Computed values

- NaBO2 in C2/c: MGGAC calculated minimum direct band gap 6.119 eV
- MgCd2Zn2Te5 in R3m: GW (G0W0 from r2SCAN) calculated minimum direct band gap 1.913 eV
- Ba2SrS3 in Immm: r2SCAN+rVV10 calculated minimum direct band gap 2.700 eV
- KSrHgSb in F-43m: HSE calculated minimum direct band gap 1.363 eV